Simulation summary

| compound | symmetry | system | functional | remark | result |
|---|---|---|---|---|---|
| SrAu2Ga | P63/mmc | Pt substituting for Au, 1 in 16 | r2SCAN+SOC | doubtful: it includes the strain energy of another functional's geometry | energy of substitution -0.49 eV |
| Al4CdP4Se | R3m, #160 | neutral native Al interstitial (Al_i), 40-atom cell | r2SCAN meta-GGA | - | largest displacement of a host atom 0.278 Å |
| Ir3Ni5Si8 | Cm | Ru substituting for Ir (6-fold site), 1 in 6 | r2SCAN+SOC | - | mean density of states in a window of roughly ±0.4 eV centred on E_F 0.214 states/eV per atom |
| ZrSSe | Pnma, #62 | (010) surface, 3.8 Å film | HSE06 hybrid DFT | - | E_vac − E_CBM 4.28 eV |